{"formula": "Si4B2O11", "sg": "P-1", "xc": "hybrid DFT (HSE06)", "calculated band gap [eV]": 7.13}
{"formula": "HoCo2In", "sg": "Pmma", "xc": "DFT (r2SCAN)", "remark": "4f levels left out", "calculated band gap [eV]": 0.00}
{"formula": "Se4SiSn2", "sg": "P212121, orthorhombic", "xc": "G0W0 with spin-orbit coupling", "calculated band gap [eV]": 2.15}
{"formula": "monoclinic Bi4O12Ti3", "xc": "hybrid DFT (HSE06)", "calculated band gap [eV]": 3.83, "measured": "Bi4O12Ti3 (phase not stated): band gap 3.1 eV"}